1. 4H-SiC, pair made of vanadium substituting for silicon and a hydrogen interstitial, 4H polytype, charge +2, on the Si site with 4 C at 1.88 to 1.89 Å, atom: V with 4 C at 1.89 to 2.06 Å, 1 H at 1.93 Å and 3 Si at 2.52 Å, part of the defect: r2SCAN ΔSCF (remark: such values missed their lab check, which had only other elements) core-level V 2p binding-energy shift relative to vanadium (V, not a vacancy) on Si's site at charge +1 0.35 eV, initial-state component of the V 2p binding-energy shift, referenced to vanadium (V, not a vacancy) on the Si site, q = +1 0.43 eV, final-state relaxation contribution to the V 2p CLS, referenced to V (vanadium, not a vacancy) on a Si site in charge state +1 -0.08 eV